Calculated properties

HSE06-D3(BJ)//r2SCAN+rVV10 with a CCSD(T) cluster correction run on Si(110), with one H on each top Si atom, etch step (*Si)(*SiH)2SiF + HF(g) + HF(g) → (*Si)(*SiH)SiF2 + *SiH2 + HF(g) (HF breaking the Si-Si chain bond, with a second HF as the proton's relay), 1.25 nm² cell (remark: r2SCAN+rVV10 missed its lab check on barriers; a lower path may exist) finished: E_act (adsorbed reactants → TS) = 2.62 eV, transition-state energy relative to the separated reactants = 2.03 eV, E_a,rev (from adsorbed products) = 2.59 eV
r2SCAN+rVV10//rev-vdW-DF2 run on the reaction C2H2* + O* → CHC* + OH* on Mo(111) (remark: the same calculation in rev-vdW-DF2 missed its lab check) finished: reaction barrier referenced to the separately adsorbed reactants = 1.26 eV
DFT-HSE06 run on Mn on Hf's site in free-standing monolayer 1T-HfS2 (remark: the defect holds the carrier little better than the perfect sheet does; one charge is never the lowest in HSE06 (negative U); such values missed their lab check) finished: (0/+) charge transition level above the VBM = -0.36 eV, donor ionization energy (0/+) = 2.54 eV, position of the +1/0 defect transition level relative to E_vac = -7.42 eV
rev-vdW-DF2 run on single copper solute atom on a substitutional site 0.7 Å below the (10-10) surface of ruthenium finished: h_Cu above the clean-surface top atomic plane = -0.61 Å, off-site relaxation distance of copper = 0.07 Å, nearest Cu–Ru separation = 2.63 Å, net Bader charge of Cu = 0.02 e, maximum host-atom displacement = 0.04 Å
DFT-PBEsol run on Ca-doped BaZrO3 perovskite (6 Ca replacing Ba per 8 f.u.), monodomain at 0 K and constant strain, one unstressed quasi-random configuration, SG P42mc, pseudocubic lattice parameters a ≤ b ≤ c (remark: not checked against measurements; the perovskite cell's tilts and polarity may come from its cation order; the cell is polar, so this may be a frozen ferroelectric's response) finished: large-signal ε_r (E ∥ c, ±1 MV/cm) = 75.8, ΔP_c at 1 MV/cm = 6.63 μC/cm², stored energy density U under an electric field of 1 MV/cm along c = 3.20 J/cm³
ωB97X-D3(BJ) run on gaseous AlEt2Cl, name: chlorodiethylaluminium finished: q_Hirshfeld(Al) = 0.56 e, Hirshfeld charge on each ethyl group = -0.16 e, q_Hirshfeld(Cl) = -0.24 e
r2SCAN ΔSCF on r2SCAN+rVV10 geometries run on α-cristobalite SiO2 (101) with silanol number α_OH = 4.9 nm⁻² (single silanols), Cl atom (in ClH2HfO2; bonded to Hf; accepting an H bond from O) of the adsorbed product of the step O-HfCl2(OH)* + H2O → O-HfCl(OH)2* + HCl (earlier: HfCl4 binds at O-H and loses Cl as HCl, then H2O replaces the grafted group's Cl with OH, releasing HCl), areal coverage of 0.61 per square nanometer (remark: not checked against measurements; the product may have lower forms) finished: Cl 2p3/2 core-level shift with respect to Hf-bound Cl in gaseous HfCl4 = -1.20 eV, initial-state Cl 2p3/2 chemical shift referenced to Hf-bonded Cl in the free HfCl4 molecule = -0.68 eV, final-state relaxation contribution to the Cl 2p3/2 chemical shift from chlorine bonded to hafnium in the free HfCl4 molecule = -0.52 eV
LAK on r2SCAN geometries run on amorphous InGaZnO_x (In/Ga/Zn molar ratio 1/4/1), O atom (neighbours Ga at 1.82 Å (which has 4 O), Ga at 1.85 Å (4 O), Zn at 2.05 Å (5 O); 2.32 Å from the defect) at interstitial H (charge 0; as H on metal; nearest metals Zn at 1.7 Å, Ga at 2.1 Å, Ga at 2.6 Å, Ga at 2.7 Å and Ga at 3.1 Å) (remark: a learned potential made the glass; this form is never the stable one in HSE06) finished: spin-up minus spin-down s-electron count in the atomic PAW sphere = 0.005 electrons, on-site p spin magnetisation within the PAW radius = 0.086 electrons
rev-vdW-DF2 run on Ni(CH3CH(CH3)NCHCHNC(CH3)CH3)(iPr-dad) adsorbed on Al/Ni-terminated NiAl(110), iPr-dad: 1,4-diisopropyl-1,4-diazabutadiene finished: d_min(Ni_ads-Ni_surf) = 2.39 Å, shortest Ni–Al bond length between adsorbate and surface = 2.60 Å, shortest N–Al bond length between adsorbate and surface = 1.96 Å, shortest N–Ni bond length between adsorbate and surface = 2.17 Å, shortest C–Ni bond length between adsorbate and surface = 2.05 Å, shortest C–Al bond length between adsorbate and surface = 2.49 Å
r2SCAN+rVV10 run on one Na atom on free-standing pristine monolayer 1T-ZrS2 (remark: not checked against measurements; may not be converged) finished: cross-layer diffusion barrier starting at the landing site = 4.80 eV
r2SCAN+rVV10 run on La-substituted wurtzite AlN (4.17% cation-site substitution), fully relaxed, single Al46La2N48 SQS finished: clamped static relative permittivity perpendicular to the c axis = 8.63, static dielectric constant parallel to c at constant strain, ε_∥^S = 10.32
optB88-vdW//rev-vdW-DF2 run on the reaction H2* → 2 H* on Ir(111) precovered with 13.6 F per nm², 1.03 nm² cell (remark: the same calculation in rev-vdW-DF2 missed its lab check on clean surfaces' barriers) finished: activation energy from the adsorbed reactant = 0.32 eV, E_TS − E(separately adsorbed products) = 0.36 eV, transition-state energy referenced to the vapor-phase reactant = -0.46 eV